DFT results

| Compound | Symmetry | System | Theory | Remark | Result |
|---|---|---|---|---|---|
| Cr₄Mo₅ | I4/mmm, no. 139 | - | optB86b-vdW | - | electronic DOS in a window of about ±0.4 eV centered on the Fermi energy 0.829 states/eV per atom |
| Ge₃Si₄Sn₅ | P1, no. 1 | neutral silicon vacancy (next to 1 Si and 3 Sn), 24-atom supercell, elemental reference states | r2SCAN+SOC | doubtful | defect formation energy 1.64 eV |